| Compound | Symmetry | Case | Method | Remark | Zero-field splitting D (spin-spin part only) [MHz] | Size of the zero-field splitting E (spin-spin part only) [MHz] |
|---|---|---|---|---|---|---|
| α-Al$_{2}$O$_{3}$ | - | C-Si pair (CO–SiAl), spin-1 center in the +1 charge state, symmetry close to C1 | DD-PBE0 on HSE06 geometries | such values missed their lab check; not corrected for spin contamination | 21992 | 176 |
| C | Fd$\bar{3}$m | Ge-vacancy complex (GeC–VC), q = 0, S = 1, approximate D$_{3d}$ symmetry | PBEsol on HSE06 geometries | such values missed their lab check; not corrected for spin contamination | 813 | 0.00 |